DFT (PBEsol) gives InBiS2 (P-6m2) (at 1.5 GPa) a Fermi velocity averaged over the Fermi surface of 3.963 10⁵ m/s.
B3PW91 gives tetragonal ordered BaSe0.5S0.5 (P4/mmm) (+2.4% biaxial strain in the (001) plane) a calculated direct band gap of 3.379 eV.